First-principles data

PBEsol predicts that a (10-10) surface slab of CuTi6Te2 (~12 Å thick, indexed on the ordered crystal's axes) (remark: doubtful: the cells may be in different spin or electronic states, so their differences needn't come from the stated change) has a density of states within about 0.2 eV of the Fermi level of 1.447 states/eV per atom.
rev-vdW-DF2 predicts that a (11-20) slab of rhombohedral SrLi2Na2P2 (space group R-3m) (8.8 Å thin film) has an ionization energy of 3.7 eV.
PBEsol predicts that monoclinic SnGaBa2As (space group P2_1/m) has a bulk modulus of 29 GPa.
HSE06 predicts that a neutral vacancy on the magnesium sublattice (site 2 of 5) in tetragonal HfMg14Ca (space group P4/mmm) (simulation box of 32 atoms) has a density of states within about 0.4 eV of the Fermi level of 0.487 states/eV per atom.
HISS+SOC gives an ultrathin sheet of monoclinic Sn4GeS5Se5 (space group Cm) (N = 2 layers) (remark: doubtful) an ionization energy of 7.0 eV.
r2SCAN predicts that a neutral vacancy on the nickel sublattice (site 3 of 5) in tetragonal GaNi14W (space group P4/mmm) (simulation box of 32 atoms) has a density of states within about 0.4 eV of the Fermi level of 0.973 states/eV per atom, a spin polarisation near the Fermi level of -57.38 %, a net spin moment of the cell of 11.79 μB and a largest spin moment on one atom of 1.000 μB.
vdW-DF2 predicts that the (110) surface of Mg5Pd4In4 (space group I4/m) (8.6 Å film) has a work function of 3.8 eV.
HSE06 gives a (0 0 1) slab of monoclinic In3Au4Pd2 (space group C2/c) (10.2 Å thin film) (remark: doubtful: it includes the strain energy of another functional's geometry) a surface energy of 0.8 J/m2.
HISS predicts that scandium-site yttrium in a sheet of ScSe2 (substitution level 1/12) has a calculated widest gap near the Fermi level of 3.045 eV and a calculated gap between filled and empty levels of 3.045 eV.
SevenNet-0 (machine-learned potential) gives Ba3In2As2P2 (space group Cm) a volume of 32 Å³/atom.
DD-r2SCANH gives a neutral Hg interstitial in Na2HgBr4 (space group Cmmm) (28-atom cell) a calculated gap between filled and empty levels of 2.209 eV.
HSE06 predicts that Ge substituting for As in Ti3As (space group I-4) (25% Ge) has a density of states within about 0.4 eV of the Fermi level of 0.494 states/eV per atom.